Calculated properties

Q: What does r²SCAN give for Ca2Ni12P7 (P-6)?
A: The a-axis resistivity at 300 K is 170 μΩ·cm and the resistivity ρc at T = 300 K is 50 μΩ·cm.